## ordered Sn0.5Si0.125Ge0.375 in R3m, rhombohedral, uniaxial strain ∥ [0001]: +1.5%
DFT-HSE06 results
calculated E_gap: 0.00 eV

## orpiment (arsenic trisulfide), uniaxial strain ∥ [001]: -1.2%
rev-vdW-DF2 results
calculated E_gap: 1.51 eV
expt.: unstrained As2S3 (monoclinic, P21/c): band gap = 2.5 eV

## Ba3La3YO9 in R3, rhombohedral
DFT-HSE06 results
calculated E_gap: 4.51 eV

## cesium hexafluoromanganate(IV) (Cs2MnF6) in P-3m1, trigonal, +2% (0001) biaxial strain, out-of-plane dimension fixed
DFT-r2SCAN results
calculated E_gap: 3.48 eV

## Ag8SbP2 in C2/m, monoclinic
DFT (LDA) results
calculated E_gap: 0.00 eV

## Cs2YScSe4 in P-3m1, trigonal, biaxially strained by +3.6% in the (11-20) plane
DFT-PBEsol results
calculated E_gap: 1.29 eV

## ordered SrIn1.5Ga0.5O4 in R-3m, rhombohedral
DFT-HSE06 results
calculated E_gap: 3.28 eV

## ordered Cs0.5K0.5CuC2 in P4/mmm, tetragonal, biaxially strained by +1% in the (001) plane
DFT-HSE06 results
calculated E_gap: 3.09 eV

## ZrSn3Se6Te2 in P3m1, trigonal
SCAN results
calculated E_gap: 0.00 eV

## LiTiIrSn in F-43m, cubic
mTASK results
calculated E_gap: 1.60 eV

## hanawaltite (Hg7O3Cl2), biaxially strained by +2% in the (001) plane
DSH+SOC results
calculated E_gap: 2.14 eV

## Zr2HgSn in P4/mmm, tetragonal
DFT (LDA) results
calculated E_gap: 0.00 eV

## MoPd3Ni in C2/c, monoclinic
DFT-PBEsol results
calculated E_gap: 0.00 eV

## SnPbSi4CGe5 in R3, rhombohedral
DFT (LDA) results
calculated E_gap: 0.00 eV

## 1T-platinum disulfide in P-3m1, trigonal
QSGW results
calculated E_gap: 1.21 eV
expt.: band gap = 0.95 eV

## ordered ZrSSe0.5Te0.5 in Pm, monoclinic
rVV10 results
calculated E_gap: 0.15 eV

## ordered ZnS0.25Se0.5Te0.25 in Pmm2, orthorhombic, pressure: 4 GPa
DFT-HSE06 results
calculated E_gap: 1.96 eV

## FeMnS3 in P2_1/m, monoclinic
DFT-HSE06 results
calculated E_gap: 0.00 eV

## Fe3PtNi2 in P3m1, trigonal
DFT-HSE06 results
calculated E_gap: 0.00 eV

## silicon ditelluride (SiTe2) in I4/mcm, tetragonal, pressure: 3 GPa
DFT (LDA) results
calculated E_gap: 0.00 eV

## Pb2Zr3O8 in C2/m, monoclinic, biaxially strained by +0.5% in the (010) plane
MN12-SX results
remark: doubtful: the k-points may have missed a band edge, or a crossing of bands
calculated E_gap: 4.45 eV

## NbW3Se6Te2 in P-6m2, hexagonal, +1.6% uniaxial deformation along [1-100], cell otherwise fixed
r2SCAN+D3(BJ) results
calculated E_gap: 0.00 eV

## AcCd2BiO6 in R3, rhombohedral, R3 ordered phase, 40% dissimilar pairs
DFT-r2SCAN results
calculated E_gap: 1.18 eV

## Ir2NiSi2 in P3m1, trigonal
GAM results
calculated E_gap: 0.00 eV